With HSE06, we obtain for ThSiO₄ (110) (space group I4₁/amd, no. 141) (d_slab = 10.1 Å) an IP of 8.1 eV.